{"compound": "L12 Fe3Pt", "space_group": "Pm-3m", "system": "Sb substituting for Pt, 1 in 8", "method": "HSE06 hybrid DFT", "remark": "doubtful: the cells may be in different spin or electronic states, so their differences needn't come from the stated change", "ΔE_sub [eV]": 1.03}
{"compound": "full-Heusler MnCo2Al", "system": "Zn_Mn defect, site fraction 1/8", "method": "r2SCAN meta-GGA", "ΔE_sub [eV]": 0.84}
{"compound": "C15 TaCo2", "system": "Sb_Co defect, site fraction 1/16", "method": "r2SCAN meta-GGA", "ΔE_sub [eV]": 0.69}
{"compound": "Nb2MoSe2Te4", "space_group": "P3m1", "system": "Sb substituting for Te (site 3 of 4), 1 in 16", "method": "PET-MAD-S 1.6 (machine-learned potential)", "remark": "doubtful: it includes the strain energy of another functional's geometry", "ΔE_sub [eV]": 0.86}